Compound	Space group	Theory	Computed onset above band gap [eV]	Onset of direct absorption at 10 per μm [eV]	Direct absorption at 589 nm [per μm]	Efficiency of an ideal solar cell 0.5 μm thick by direct absorption [%]
hexagonal C2SSeY4	P-6m2, #187	r2SCAN shifted to the HSE06 gap	0.43	1.25	19	13.1